Computed values

1. orthorhombic TaTiSi2 (No. 31), on the lattice of ZrTiSi2: DFT-r2SCAN electron-phonon interaction constant lambda 0.492, electron mean free path λ (300 K) 4.403 nm
2. T′-phase La2CuO4: DFT-PBEsol lowest zone-center optical phonon frequency (negative if imaginary) 123.3 cm^-1
3. monoclinic ordered Ge0.625Si0.375 (No. 6), +2.4% biaxial strain in the (001) plane: GFN1-xTB (tight binding) strain energy 11.63 meV atom⁻¹, average in-plane stress (tensile positive) 3.178 GPa
4. MgHgO2 (R-3m): SevenNet-0 (machine-learned potential) enthalpy of formation -1.5 eV atom⁻¹
5. HfTe4 (P4/mcc): PET-OMAD-S (machine-learned potential) volume 31 Å³/atom
6. monoclinic K2InI5 (No. 5): DFT-r2SCAN volume 50 Å³/atom
7. Sr3MgAg2 (P4/mmm): HISS DOS near EF (about ±0.4 eV) 0.695 states/eV per atom
8. orthorhombic Nb4MoSi (No. 65): DFT-HSE06 enthalpy of formation -0.2 eV atom⁻¹